Computed values

compound  space group  system  method  remark  result
a-In–Ga–Zn–O with cation ratio In:Ga:Zn = 2:1:2  -  O atom (bonded to 1 In and 2 Zn; 3.43 Å from the defect) at an O vacancy holding one H (charge +1; as H on metal; the missing O was bonded to 2 In and 1 Ga; nearest metals In at 2.0 Å, Ga at 2.0 Å, In at 2.1 Å, Ga at 3.2 Å and Zn at 3.6 Å)  r2SCAN meta-GGA  such values missed their lab check; a learned potential made the glass; includes a lasting rearrangement of the glass  ¹⁷O quadrupolar coupling constant C_Q -1.49 MHz; EFG asymmetry parameter η 0.76
CoSi  P2₁3  substrate-free layer, 1.86 nm thick, parallel to the (110) plane, slab of 36 atomic layers with two silicon-terminated surfaces, each cleaved 0.58 Å above the subsurface Co/Si layer  PBEsol on rescaled r²SCAN geometries  functionals differ widely on its moments  highest atom-resolved magnetic moment 0.24 μB; lowest site magnetic moment (largest moment taken as positive) 0.00 μB; sum of local magnetic moments per 48-atom cell 1.18 μB
Mn_4 on θ-TaN(0001) terminated by 1 ML NH at the next N sites  -  most stable structure located, not reacted with the substrate  r²SCAN+rVV10  this method missed its lab check; rests on an intact structure that is metastable against reacting with the surface; the program warned about an electronic state; the slab's magnetism may be an artefact; an idealized termination  energy per atom to break the cluster up completely into isolated adatoms on the surface -0.27 eV; dissociation energy for loss of one atom as an isolated adatom 0.29 eV; cluster binding energy per atom with respect to atoms in vacuum (> 0 if bound) 2.36 eV; binding energy relative to separate adsorbed clusters of 2 and 2 atoms (positive if bound) 0.10 eV
pseudomorphic Al0.25Ga0.75N on GaN(0001)  -  Ga atom (bonded to 3 N at 1.93 Å; 2.0 Å from the defect's centre; 6.2 Å into the GaN from the interface at the Ga face (0001) of GaN) at an N vacancy (charge +1; 6.2 Å into the GaN from the interface at the N face (000-1) of GaN) in a stack  r²SCAN ΔSCF on HSE06 geometries  atoms' shifts narrowly missed their lab check; one small model of the interface; the alloy is an ordered stand-in  Ga 2p core-level shift relative to the mean binding energy inside defect-free GaN 0.54 eV
a-In–Ga–Zn–O with cation ratio In:Ga:Zn = 1:4:1  -  12 In atoms, pristine, quenched model 5  LAK on r²SCAN geometries  such values missed their lab check, which had only other elements; a learned potential made the glass  mean absolute C_Q(¹¹⁵In) (all sites) 224 MHz; mean absolute value of C_Q (e²qQ/h) for ¹¹⁵In in the 7 InO5 polyhedra 251 MHz; mean absolute value of C_Q (e²qQ/h) for ¹¹⁵In in the 4 InO6 polyhedra 186 MHz
amorphous Ga-Zn-O with Ga:Zn = 1:5  -  O atom (bonded to 1 Ga and 2 Zn; 2.83 Å from the defect) at an O vacancy holding one H (charge -1; as H on metal; the missing O was bonded to 4 Zn; nearest metals Zn at 1.9 Å, Zn at 2.0 Å, Zn at 2.1 Å, Zn at 2.2 Å and Zn at 3.4 Å)  r2SCAN meta-GGA  such values missed their lab check; a learned potential made the glass; it may ionize in a larger cell; metals trap two of the electrons, and in HSE06 such forms are almost never as stable as charge +1  ¹⁷O quadrupolar coupling constant C_Q 4.50 MHz; EFG asymmetry parameter η 0.82
a-In–Ga–Zn–O with cation ratio In:Ga:Zn = 3:2:1  -  Ga atom (bonded to 4 O; 3.49 Å from the defect) at an O vacancy holding one H (charge +1; as H on metal; the missing O was bonded to 3 In; nearest metals In at 2.0 Å, In at 2.5 Å, In at 3.2 Å, In at 3.3 Å and Ga at 3.5 Å)  r2SCAN meta-GGA  such values missed their lab check; a learned potential made the glass; the sign means little, as η is near 1  ⁷¹Ga C_Q 15.2 MHz; EFG asymmetry parameter η 0.94
hexagonal La₂O₃  P3̄m1  nitrogen–fluorine complex (N_O–F_O), charge -1, spin 1/2, on the O site with 6 La at a mean 2.73 Å and the O site with 4 La at a mean 2.39 Å, about Cs symmetry, nucleus: O with 4 La at 2.32 to 2.46 Å, 2.46 Å from the atom with the most spin, mean of 2 alike  HSE06 hybrid DFT  this charge is never the stable one; the defect's images may have set the spin's place  isotropic hyperfine interaction with the oxygen-17 nucleus -2.52 MHz; ¹⁷O dipolar hyperfine coupling T (A∥ = a_iso + 2T) -3.47 MHz; Voronoi spin population of the atom 0.063 electrons; p-projected spin magnetization within the atom's PAW sphere 0.013 electrons
amorphous In-Ga-Zn oxide (In:Ga:Zn = 1:2:1)  -  Zn atom (bonded to 3 O; to 4 O without the defect; 2.49 Å from the defect) at interstitial H (charge -1; as a hydroxyl; nearest metals Zn at 2.5 Å, Ga at 2.5 Å, Ga at 2.6 Å, Zn at 2.9 Å and Ga at 3.1 Å)  LAK on r²SCAN geometries  such values missed their lab check; a learned potential made the glass; it may ionize in a larger cell; metals trap two of the electrons, and in HSE06 such forms are almost never as stable as charge +1; includes a lasting rearrangement of the glass  zinc-67 quadrupolar coupling C_Q 24.2 MHz
ZnO  P6₃mc  Sn substituting for Zn at a c-type threading screw dislocation (TSD), b = [0001], line direction [0001], lowest-energy core found, one defect every 10.4 Å along the line  HSE06 on r²SCAN geometries  the same calculation in r2SCAN missed its lab check in Si; the core shifts or is rebuilt, so it depends on the defects' spacing  defect–dislocation binding energy for q = +2, positive for attraction 1.14 eV
(110) face of bare tantalum  -  ordered monolayer of the thiol C12H23F3S (R-SH → RS* + ½ H2, R = 12,12,12-trifluorododecyl), areal density 3.26 nm⁻², 1-molecule supercell  optB88-vdW on rev-vdW-DF2 geometries  this kind of calculation missed its lab check; such changes were mostly too negative; noisy by about 0.05 eV  Φ_coated − Φ_uncoated -1.30 eV
diamond-cubic Ge  Fd-3m  In on Ge's site next to N on Ge's site, at the measured lattice, charge -1, spin 1/2, about C3v symmetry, nucleus: Ge with 4 Ge at 2.45 to 2.47 Å, 6.36 Å from the atom with the most spin, mean of 6 alike  DD-PBE0 on HSE06 geometries  the cell is far too small for this state; sensitive to the k-mesh  Voronoi spin population of the atom 0.012 electrons